Computed values

1. CaGa₂O₄ (calcium gallium oxide) [P2₁, No. 4]: GGA-PBEsol (remark: without LO-TO splitting) highest phonon wavenumber at q = 0 (without LO–TO splitting) 761 1/cm